TASK predicts that ordered GeSe0.5Te0.5 (R3m, no. 160) ((0001) plane strained biaxially by +1%) has a theoretical smallest direct gap of 1.447 eV.
hybrid DFT (HSE06) predicts that Ga2AlP2As (I-4m2, no. 119) (biaxially strained by -2.25% in the (001) plane, cell otherwise fixed) has a theoretical smallest direct gap of 2.416 eV.
vdW-DF-C09 predicts that ordered GaP0.5As0.5 (P3m1, no. 156) has a theoretical smallest direct gap of 0.805 eV. Experimentally, GaP0.5As0.5 (alloy, F-43m) has a smallest direct gap of 2.04 eV (polycrystal, 1e+17 carriers per cm³, 300 K, electroreflectance).
hybrid DFT (HSE06) gives ordered Mg0.5Cd0.25Zn0.25O (I-42m, no. 121) ((001) plane strained biaxially by +0.8%) a theoretical smallest direct gap of 2.989 eV.
DFT (PBEsol) predicts that NaBiHf2O6 (R3, no. 146) has a theoretical smallest direct gap of 3.262 eV.
PBEsol+SOC gives NH4I (Imm2, no. 44) a theoretical smallest direct gap of 3.400 eV.
hybrid DFT (HSE06) predicts that tetragonal BaPbO3 (I4/mcm) (+1% biaxial strain in the (100) plane) has a theoretical smallest direct gap of 0.378 eV.
M11-L gives gallium arsenide (P42/mnm, no. 136) a theoretical smallest direct gap of 0.892 eV. When GaAs (sphalerite, F-43m) is measured, the band gap is 1.43 eV (at Γ).
r²SCAN+D3(BJ)-ATM predicts that Na2YAuI5Br (P1, no. 1) has a theoretical smallest direct gap of 2.913 eV.
evGW0@r²SCAN gives half-Heusler TiPtGe (under 6 GPa pressure) a theoretical smallest direct gap of 2.413 eV.
DD-PBE0+SOC gives CaZnOSe (P63mc) (on the lattice of CaZnOS) a theoretical smallest direct gap of 3.669 eV.
HISS+SOC gives ordered In0.5Ga0.5S0.75Te0.25 (P3m1, no. 156) a theoretical smallest direct gap of 1.056 eV.
r²SCAN0 gives ordered In0.75Ga0.25Se0.75S0.25 (Cm, no. 8) (under 4 GPa pressure) a theoretical smallest direct gap of 2.245 eV.
HSE06+D3(BJ) predicts that In2SeS (Cm) (-2% uniaxial strain along [010]) has a theoretical smallest direct gap of 2.258 eV.
DFT (PBEsol) predicts that CaCu2SiSe2Te2 (C2, no. 5) (remark: doubtful: it relaxed to a cell whose proportions differ from the given one's by over 8%) has a theoretical smallest direct gap of 0.686 eV.
DD-r²SCANH predicts that Ba2SF2 (P-3m1, no. 164) has a theoretical smallest direct gap of 5.790 eV.